a-InGaZnO₄ cooled at a rate of 3 × 10¹² K/s, Zn atom (bonded to 4 O; 3.78 Å from the defect) at an O vacancy holding one H (charge -1; as H on metal; the missing O was bonded to 2 In and 1 Ga; nearest metals Ga at 1.5 Å, In at 1.8 Å, In at 2.3 Å, Zn at 3.1 Å and Zn at 3.2 Å) | r2SCAN meta-GGA (remark: such values missed their lab check; a learned potential made the glass; it may ionize in a larger cell; metals trap two of the electrons, and in HSE06 such forms are almost never as stable as charge +1) | quadrupole coupling C_Q of ⁶⁷Zn -11.6 MHz | field-gradient asymmetry η 0.55